- PtO2 (R-3m): r2SCAN+rVV10 mean electron mass 1.30 electron masses
- C11H15ClN2O3S (P-1): r2SCAN+rVV10 mean electron mass 5.20 electron masses